CdCoF4 in Cmmm (spins alternating (010) planes) was studied in PBEsol+U (remark: doubtful: it includes the strain energy of another functional's geometry), where its energy relative to the ferromagnetic start equals -1.40 meV per Co atom. Within DFT-PBEsol, L10 PtCo (spins alternating (001) planes) (remark: doubtful: it includes the strain energy of another functional's geometry) is found to have an energy relative to the ferromagnetic start of 29.19 meV per Co atom.